compound  system  theory  remark  log10(k′/s⁻¹), with k′ the pseudo-first-order rate constant at 100 Pa co-reactant and 200 °C  log10(k′/s⁻¹), with k′ the pseudo-first-order rate constant at 100 Pa co-reactant and 300 °C  log10(k′/s⁻¹), with k′ the pseudo-first-order rate constant at 100 Pa co-reactant and 400 °C
gas-phase reaction In(NEtMe)3 + H2S → In(NEtMe)2(SH) + HNEtMe  -  transition-state theory on PBE0-D3(BJ)//ωB97M-V  not checked against measurements; the reactants first form a complex; the barrier from the reactants' complex may be much higher  5.9  5.2  4.6
gas-phase reaction Zn(NMe2)2 + H2S → Zn(NMe2)(SH) + HNMe2  -  transition-state theory on ωB97M(2)//PBE0-D3(BJ)  not checked against measurements; the reactants first form a complex; the barrier from the reactants' complex may be much higher  3.8  3.6  3.5
the gas-phase reaction W(NtBu)2(NMe2)2 + H2 → W(NtBu)2H(NMe2) + HNMe2  -  transition-state theory on r2SCAN-D4//PBE0-D3(BJ)  not checked against measurements  -9.7  -7.4  -5.7
gas-phase reaction SiHMe3 + H2O → SiHMe2(OH) + CH4  -  transition-state theory on CCSD(T)//PBE0-D3(BJ)  not checked against measurements; the barrier from the reactants' complex may be much higher  -19.3  -15.4  -12.7
gas-phase reaction ZnI2 + H2O → ZnI(OH) + HI  -  transition-state theory on PBE0-D3(BJ)//ωB97M-V  not checked against measurements; the saddle lies below the separated products; the barrier from the reactants' complex may be much higher  -5.5  -3.8  -2.6
gas-phase reaction Hf(OEt)4 + H2O → Hf(OH)(OEt)3 + EtOH  -  transition-state theory on r2SCAN-D4//PBE0-D3(BJ)  not checked against measurements; the saddle lies below the separated products; the reactants first form a complex; the barrier from the reactants' complex may be much higher  3.2  2.9  2.6
gas-phase reaction V(OEt)4 + NH3 → V(NH2)(OEt)3 + EtOH  -  transition-state theory on ωB97M-V//PBE0-D3(BJ)  not checked against measurements; the barrier from the reactants' complex may be much higher  -4.8  -3.7  -2.8
gas-phase reaction AsF3 + H2O → AsF2(OH) + HF  -  transition-state theory on CCSD(T)//PBE0-D3(BJ)  not checked against measurements; the barrier from the reactants' complex may be much higher  -6.6  -4.9  -3.8
the gas-phase reaction TaEt5 + H2O → TaEt4(OH) + C2H6  -  transition-state theory on PBE0-D3(BJ)  not checked against measurements; the barrier from the reactants' complex may be much higher  0.3  0.6  0.9
gas-phase reaction NbF5 + H2 → NbHF4 + HF  -  transition-state theory on ωB97M(2)//PBE0-D3(BJ)  not checked against measurements; the saddle lies below the separated products  -12.7  -9.7  -7.7
gas-phase reaction AsMe3 + H2O → AsMe2(OH) + CH4  -  transition-state theory on ωB97M-V//PBE0-D3(BJ)  not checked against measurements; the barrier from the reactants' complex may be much higher  -24.8  -19.9  -16.4
gas-phase reaction TiBr4 + H2O → TiBr3(OH) + HBr  -  transition-state theory on r2SCAN-D4//PBE0-D3(BJ)  not checked against measurements; the barrier from the reactants' complex may be much higher  -0.4  0.4  0.9
gas-phase reaction Ru(hfac)2(CO)2 + H2 → RuH(hfac)(CO)2 + Hhfac  hfac: hexafluoroacetylacetonato  transition-state theory on ωB97M-V  not checked against measurements; the saddle lies below the separated products; oxidative addition wasn't searched  -4.5  -3.1  -2.1
the gas-phase reaction Ni(MeCp)2 + HF → Ni(MeCp)F + MeCpH  -  transition-state theory on r2SCAN-D4//PBE0-D3(BJ)  not checked against measurements; the saddle lies below the separated products; the barrier from the reactants' complex may be much higher  -1.4  -0.7  -0.1
the gas-phase reaction BiF3 + H2O → BiF2(OH) + HF  -  transition-state theory on CCSD(T)//PBE0-D3(BJ)  not checked against measurements; the saddle lies below the separated products; the barrier from the reactants' complex may be much higher  1.5  1.7  1.8
gas-phase reaction MgMe2 + NH3 → MgMe(NH2) + CH4  -  transition-state theory on r2SCAN-D4//PBE0-D3(BJ)  not checked against measurements; the barrier from the reactants' complex may be much higher  3.9  3.8  3.8
the gas-phase reaction SbBr3 + H2O → SbBr2(OH) + HBr  -  transition-state theory on ωB97M(2)//PBE0-D3(BJ)  not checked against measurements; the saddle lies below the separated products; the barrier from the reactants' complex may be much higher  -2.8  -1.8  -1.1
gas-phase reaction Si(OiPr)4 + NH3 → Si(NH2)(OiPr)3 + iPrOH  -  transition-state theory on ωB97M(2)//PBE0-D3(BJ)  not checked against measurements; the barrier from the reactants' complex may be much higher  -12.6  -10.0  -8.2
gas-phase reaction Ta(NMe2)5 + H2 → TaH(NMe2)4 + HNMe2  -  transition-state theory on ωB97M(2)//PBE0-D3(BJ)  not checked against measurements  -6.1  -4.4  -3.2
the gas-phase reaction Sn(OMe)4 + NH3 → Sn(NH2)(OMe)3 + MeOH  -  transition-state theory on CCSD(T)//PBE0-D3(BJ)  not checked against measurements; the saddle lies below the separated products; the reactants first form a complex; the barrier from the reactants' complex may be much higher  1.3  1.4  1.6
gas-phase reaction Sc(MeCp)3 + H2O → Sc(MeCp)2(OH) + MeCpH  -  transition-state theory on PBE0-D3(BJ)  not checked against measurements; the reactants first form a complex; the barrier from the reactants' complex may be much higher  5.2  4.7  4.4
gas-phase reaction Ti(NEtMe)4 + H2 → TiH(NEtMe)3 + HNEtMe  -  transition-state theory on r2SCAN-D4//PBE0-D3(BJ)  not checked against measurements  -9.3  -7.2  -5.7
the gas-phase reaction SiMe2(NMe2)2 + HF → SiMe2F(NMe2) + HNMe2  -  transition-state theory on r2SCAN-D4//PBE0-D3(BJ)  not checked against measurements; the barrier from the reactants' complex may be much higher  1.8  1.8  1.9
gas-phase reaction PtMe2(cod) + HF → PtMeF(cod) + CH4  cod: 1,5-cyclooctadiene  transition-state theory on CCSD(T)//PBE0-D3(BJ)  not checked against measurements; the barrier from the reactants' complex may be much higher  -7.8  -6.0  -4.7
gas-phase reaction GaF3 + H2S → GaF2(SH) + HF  -  transition-state theory on ωB97M(2)//PBE0-D3(BJ)  not checked against measurements; the saddle lies below the separated products; the reactants first form a complex; the barrier from the reactants' complex may be much higher  5.5  5.1  4.8
gas-phase reaction B(OMe)3 + H2S → B(OMe)2(SH) + MeOH  -  transition-state theory on CCSD(T)//PBE0-D3(BJ)  not checked against measurements; the barrier from the reactants' complex may be much higher  -11.3  -8.8  -7.1
the gas-phase reaction Li(Me-amd) + H2O → Li(OH) + HMe-amd  Me-amd: N,N'-dimethylacetamidinato  transition-state theory on ωB97M-V//PBE0-D3(BJ)  not checked against measurements; the saddle lies below the separated products; the reactants first form a complex; the barrier from the reactants' complex may be much higher  3.7  4.4  4.8
gas-phase reaction InH3 + H2S → InH2(SH) + H2  -  transition-state theory on ωB97M(2)//PBE0-D3(BJ)  not checked against measurements; the barrier from the reactants' complex may be much higher  -0.8  0.0  0.6
gas-phase reaction Ge(Me-amd)2 + H2O → Ge(OH)(Me-amd) + HMe-amd  Me-amd: N,N'-dimethylacetamidinato  transition-state theory on ωB97M-V//PBE0-D3(BJ)  not checked against measurements; the barrier from the reactants' complex may be much higher  -3.2  -2.3  -1.6
gas-phase reaction SnI4 + NH3 → SnI3(NH2) + HI  -  transition-state theory on r2SCAN-D4//ωB97M-V  not checked against measurements; the saddle lies below the separated products; the barrier from the reactants' complex may be much higher  -4.6  -3.2  -2.2
gas-phase reaction Ti(NMe2)4 + NH3 → Ti(NH2)(NMe2)3 + HNMe2  -  transition-state theory on CCSD(T)//PBE0-D3(BJ)  not checked against measurements; the barrier from the reactants' complex may be much higher  -3.5  -2.4  -1.6
gas-phase reaction Si(NCO)4 + H2O → Si(NCO)3(OH) + HNCO  -  transition-state theory on CCSD(T)//PBE0-D3(BJ)  not checked against measurements; the barrier from the reactants' complex may be much higher  -10.1  -8.0  -6.4